DFT results

Q: What does LDA give for antifluorite Li2S (Fm-3m)?
A: The G_Hill is 36.27 GPa, the modulus of elasticity (Hill average) is 86.28 GPa, the elastic stiffness c11 is 92.35 GPa, the elastic stiffness c12 is 23.26 GPa and the elastic stiffness c44 is 37.47 GPa.

Q: What does PBEsol give for InAl3AsSb3 (Pm)?
A: The G_Hill is 28.02 GPa, the modulus of elasticity (Hill average) is 71.62 GPa, the VRH Poisson's ratio is 0.278, the Vickers hardness HV from an empirical formula is 4.231 GPa, the polycrystalline longitudinal elastic wave velocity vl is 4.457 km s⁻¹ and the vt (polycrystal) is 2.471 km s⁻¹.

Q: What does MACE-MPA-0 (machine-learned potential) give for tetragonal GeSiTi₂V₂ (P4mm, No. 99)?
A: The G_Hill is 69.79 GPa, the modulus of elasticity (Hill average) is 180.9 GPa, the elastic stiffness c11 is 192.6 GPa, the elastic stiffness c12 is 164.1 GPa, the elastic stiffness c13 is 76.00 GPa and the elastic stiffness c33 is 314.4 GPa.

Task: estimate the MACE-MPA-0 (machine-learned potential) result for tetragonal AlGaTi (P4/nmm, No. 129).
Answer: G_Hill 50.18 GPa, modulus of elasticity (Hill average) 128.1 GPa, elastic stiffness c11 154.6 GPa, elastic stiffness c12 100.6 GPa, elastic stiffness c13 38.44 GPa and elastic stiffness c33 195.9 GPa

Q: What does PBEsol give for cubic AuBiCaSr (F4̄3m, No. 216)?
A: The G_Hill is 21.74 GPa, the modulus of elasticity (Hill average) is 56.00 GPa, the elastic stiffness c11 is 87.44 GPa, the elastic stiffness c12 is 22.42 GPa and the elastic stiffness c44 is 16.51 GPa.

Task: estimate the MACE-MPA-0 (machine-learned potential) result for tetragonal Ca₂OSnSr (P4/mmm, No. 123).
Answer: G_Hill 40.52 GPa, modulus of elasticity (Hill average) 97.87 GPa, elastic stiffness c11 95.39 GPa, elastic stiffness c12 44.29 GPa, elastic stiffness c13 28.87 GPa and elastic stiffness c33 107.3 GPa

Task: estimate the PBEsol result for NaBO2 (Cc).
Answer: G_Hill 19.21 GPa, modulus of elasticity (Hill average) 49.98 GPa, VRH Poisson's ratio 0.300, polycrystalline longitudinal elastic wave velocity vl 5.697 km s⁻¹ and vt (polycrystal) 3.043 km s⁻¹

Task: estimate the PET-OMAD-S (machine-learned potential) result for SrLi (P4/mmm).
Answer: G_Hill 7.63 GPa, modulus of elasticity (Hill average) 18.92 GPa, Γ-point frequency of the computational cell's topmost phonon branch 231.8 cm-1, VRH Poisson's ratio 0.240, polycrystalline longitudinal elastic wave velocity vl 3.219 km s⁻¹ and vt (polycrystal) 1.882 km s⁻¹

Q: What does PET-OMat-S (machine-learned potential) give for tetragonal CuNb (P4/mmm, No. 123)?
A: The G_Hill is 40.83 GPa, the modulus of elasticity (Hill average) is 111.5 GPa, the elastic stiffness c11 is 177.1 GPa, the elastic stiffness c12 is 130.9 GPa, the elastic stiffness c13 is 107.2 GPa and the elastic stiffness c33 is 196.7 GPa.

Task: estimate the MACE-MPA-0 (machine-learned potential) result for Ba2Mg2P2O (I4/mmm).
Answer: G_Hill 32.53 GPa, modulus of elasticity (Hill average) 79.69 GPa, elastic stiffness c11 99.96 GPa, elastic stiffness c12 46.64 GPa, elastic stiffness c13 23.39 GPa and elastic stiffness c33 65.78 GPa

Q: What does PET-OMAD-S (machine-learned potential) give for monoclinic Al₂Cu₆GaMg₃ (C2/m, No. 12)?
A: The G_Hill is 34.30 GPa, the modulus of elasticity (Hill average) is 91.44 GPa, the Γ-point frequency of the computational cell's topmost phonon branch is 325.2 cm-1, the formation energy referenced to the P4/mmm phases of MgCu₂Ga and MgCu₂Al is 4.012 meV/atom, the VRH Poisson's ratio is 0.333 and the polycrystalline longitudinal elastic wave velocity vl is 4.862 km s⁻¹.

Task: estimate the optPBE-vdW result for orthorhombic Al₂B₂GaN₅ (Imm2, No. 44).
Answer: G_Hill 156.9 GPa, modulus of elasticity (Hill average) 384.6 GPa, VRH Poisson's ratio 0.225, Vickers hardness HV from an empirical formula 23.70 GPa and polycrystalline longitudinal elastic wave velocity vl 10.46 km s⁻¹